Computed values

Calculations on Ti6GeC4As (P-6m2) with r2SCAN meta-GGA yield a magnetic moment per atom of 0.00 μB per atom.

Calculations on Dy3GaO6 (Cmc21) with HSE06 hybrid DFT (remark: 4f levels left out) yield a computed bandgap of 5.33 eV.